Computed values

At the r2SCAN on r2SCAN+rVV10 geometries level, La on the Hf sublattice at the 180° domain boundary on (010) in polar orthorhombic HfO$_2$ (Pca2_1, No. 29) (tetragonal pattern kept, polar layers in register, -2% biaxial strain across the polar axis, charge -1, defect at (0, 0, 0) of the non-polar parent cell, one defect per 52 Å² of wall, wall moving with O staying in its cation tetrahedron) (remark: not checked against measurements) shows an activation energy for motion of an equal area of pristine domain wall of 0.190 eV.